First-principles data

Within harmonic transition-state theory on RPBE//rev-vdW-DF2, the reaction Ru(CH2CHCHCH2)(PhEt)* → Ru(PhEt)* + CH2CHCHCH2* on Ru(10-15) precovered with 1.2 PhEt per nm² (1.69 nm² cell, PhEt: ethylbenzene) (remark: an adsorbate's ring lies on the surface, and has nearly left its metal; the barrier may be too high, as the path starts above the reactants' lowest state; the saddle has no imaginary mode on a rigid slab; may be too fast, as any rise to the separated fragments isn't counted) is found to have a log10 of the forward rate constant in s⁻¹ at 200 °C of 8.8, a log10 of the forward rate constant in s⁻¹ at 300 °C of 9.6 and a log10 of the forward rate constant in s⁻¹ at 400 °C of 10.2.